DFT results

Crystal	Space group	Case	Method	Result
CsLuO2	P63/mmc	-	DFT-HSE06	volume 17.7 Å³/atom
FeMoO7V	P-1	-	r²SCAN+U	density 2.26 g/cm³; energy above competing phases 62 meV/atom
rubidium lead fluoride	Pnma	-	DFT-HSE06	calculated least direct gap 5.96 eV
CuF6FeLi	P4_2nm	-	DFT-r2SCAN	density 4.02 g/cm³; energy above competing phases 15 meV/atom; cohesive energy 4.18 eV/atom
lanthanum sulfide iodide	P2_1/c	-	r²SCAN+rVV10	energy of formation -2.22 eV/atom
Fe2P2Rb	I4/mmm	spin-restricted	r²SCAN+rVV10	energy of formation -0.39 eV/atom
BiMgNiO6Rb	P312	-	r²SCAN+rVV10	density 4.97 g/cm³; energy above competing phases 60 meV/atom; cohesive energy 4.24 eV/atom
Cs7Co5I21	F-43m	-	r²SCAN+rVV10	volume 40.5 Å³/atom